Simulation summary

According to HSE06, substitutional C on the O site neighboring substitutional Si on the Hf site in polar orthorhombic hafnia in Pca2<sub>1</sub>, #29 (charge +1, spin 1/2, on the O site with 4 Hf at a mean 2.18 Å, about C1 symmetry, nucleus: Hf with 7 O at 2.03 to 2.27 Å, 3.47 Å from the atom with the most spin) (remark: the electron may be partly the host's own; the isotropic part lacks core polarization) has a ¹⁷⁷Hf principal hyperfine coupling constant (smallest in magnitude) of 13.4 MHz, a ¹⁷⁷Hf HFC principal value A<sub>ii</sub> (second largest in magnitude) of 13.7 MHz and a principal component of A(¹⁷⁷Hf) with the largest absolute value of 17.0 MHz.